Simulation summary

Compound & Space group & Case & Functional & Remark & Result \\
\hline
alpha-MoB2 & P6/mmm & K substituting for Mo, 1 in 8 & DFT (PBEsol) & - & length of lattice vector a 3.056 Å; c 3.291 Å; doped-site bond distance d_avg, averaged over the 12 nearest neighbours 2.455 Å; relative variation of the volume per atom 2.909 % \\
Rh2Co3Ni & P3m1 & - & r2SCAN meta-GGA & - & total magnetic moment per atom 1.25 μB per atom \\
FeRuRh8Ni2 & Cm & - & DFT (PBEsol) & - & mean atomic volume 13.0 A^3/atom \\
tetragonal Y₂Sc₃ & #139 & - & PET-OMAD-S (machine-learned potential) & - & C44 31.13 GPa; Poisson's ratio (Hill) 0.276; aggregate compressional wave velocity VP 4.333 km s⁻¹; speed of sound (shear waves, polycrystal) 2.409 km s⁻¹; Debye temperature from elastic constants 268.5 K \\
Mg₆Ir₂Rh & - & film, in (0001) orientation,, about 8 Å thick (on the ordered crystal's own axes), with In for the outermost Mg & HSE06 hybrid DFT & - & DOS within ~0.2 eV of EF 0.203 states/eV per atom \\
orthorhombic Hg₂Zn₃S₂Te₃ & #44 & (010) slab, 4.2 Å film & AM05 & - & IP 4.69 eV \\
trigonal AlNbCN & #156 & Hf-on-Nb substitution (Hf_{Nb}) (next to 1 C and 4 N), 1 in 12 & PET-OMAD-S (machine-learned potential) & - & substitutional energy -1.04 eV \\
cubic Mg₂Rh₆C & #225 & (111) slab, 4.5 Å film & r2SCAN meta-GGA & - & surface energy 2.07 J/m^2 \\
TcF2Cl2 & Cmmm & neutral Tc vacancy, 30-atom cell & HSE06 hybrid DFT & - & DOS within ~0.4 eV of EF 0.310 states/eV per atom \\
B2 VTc & - & (110) slab, 4.2 Å film & MACE-MPA-0 (machine-learned potential) & - & surface energy 2.85 J/m^2 \\
wolframite InTaO4 & P2/c & Ca substituting for In, 1 in 4 & DFT-LDA & - & cell spin magnetic moment 0.932 μB; maximum site-projected spin moment 0.089 μB \\
orthorhombic InAlO₃ & #36 & - & r2SCAN+D3(BJ) & - & average electron effective mass 0.32 m_e \\
tetragonal CaPdAuGa₂ & #129 & (100) slab, 4.2 Å film & DFT (PBEsol) & - & surface energy 1.00 J/m^2 \\
trigonal TaNb₂CN₂ & #156 & neutral Nb-on-Ta antisite defect (Nb_{Ta}) (site 2 of 2), 48-atom cell, from the pure elements & DFT (PBEsol) & - & defect formation energy -0.05 eV \\
monoclinic Pd₇Cu₅ & #12 & (100) slab, 10.8 Å film & vdW-DF-cx & doubtful: it includes the strain energy of another functional's geometry & surface energy 2.18 J/m^2 \\
Rh₂Ge & - & film, in (100) orientation,, about 11 Å thick & HSE06 hybrid DFT & - & computed electronic band gap 0.00 eV \\
tetragonal SrIr₂As₂ & #139 & - & r2SCAN+SOC & - & DOS within ~0.2 eV of EF 0.416 states/eV per atom \\
rhombohedral Mg₅ZnO₆ & #155 & P-on-O substitution (P_{O}) (site 1 of 3), 1 in 24 & r2SCAN+rVV10 & - & substitutional energy 8.90 eV \\
tetragonal Cd₂OS & #122 & (110) slab, 3.9 Å film & MS2 & doubtful: it includes the strain energy of another functional's geometry & surface energy 0.43 J/m^2 \\
Ba2V3O9 & P21 & Ta substituting for V (site 2 of 3), 1 in 6 & r2SCAN meta-GGA & - & length of lattice vector a 8.241 Å; b-axis length 6.039 Å; c 9.356 Å; doped-site bond distance d_avg, averaged over the 4 nearest neighbours 1.850 Å; relative variation of the volume per atom 1.660 % \\
orthorhombic Y₂Pt₄Al₃Sn & #21 & - & DFT (PBEsol) & - & length of lattice vector a 5.869 Å; b-axis length 5.900 Å; c 10.77 Å \\
rhombohedral Ta₅Nb₂Co₆ & #166 & (10-11) slab, 8.4 Å film & HSE06 hybrid DFT & - & computed electronic band gap 0.00 eV \\
Sn2S3Te & C2/m & sheet, 1 layer & HSE03 & - & EA 5.17 eV \\
monoclinic Pb₃SSe₂ & #11 & (010) slab, 8.5 Å film & vdW-DF-C09 & - & surface energy 0.57 J/m^2 \\
BaPtPdAl2 & Cmme & (110) surface, 8.9 Å film & HISS & - & DOS within ~0.2 eV of EF 0.421 states/eV per atom \\
tetragonal Rb₂CdCl₂Br₂ & #139 & neutral Rb-site vacancy (V_{Rb}), 35-atom cell & r2SCAN meta-GGA & - & cell spin magnetic moment 1 μB; maximum site-projected spin moment 0.143 μB \\
Sc₂Ni₂In & - & film, in (100) orientation,, about 7 Å thick (on the ordered crystal's own axes), with Fe for the outermost Ni & r2SCAN meta-GGA & - & DOS within ~0.2 eV of EF 0.750 states/eV per atom; spin polarisation in the vicinity of the Fermi level -31.66 %; maximum site-projected spin moment 2.697 μB \\
Sc3GeS2 & P-3m1 & Bi substituting for Ge, 1 in 4 & r2SCAN+rVV10 & - & DOS within ~0.4 eV of EF 0.396 states/eV per atom \\
orthorhombic Ti₂Rh & #63 & (001) slab, 8.7 Å film & r2SCAN+D3(BJ)-ATM & - & E_vac − EF 4.39 eV \\
monoclinic Ru₄Ni₃ & #12 & (001) slab, 15.2 Å film & r2SCAN meta-GGA & - & surface energy 2.76 J/m^2 \\
hexagonal WCoGe & #189 & (10-10) slab, 20.7 Å film & HSE06 hybrid DFT & - & total magnetic moment per atom 0.54 μB per atom \\
orthorhombic Au₂In & #36 & Ge-on-In substitution (Ge_{In}), 1 in 12 & DFT (PBEsol) & - & DOS within ~0.4 eV of EF 0.259 states/eV per atom \\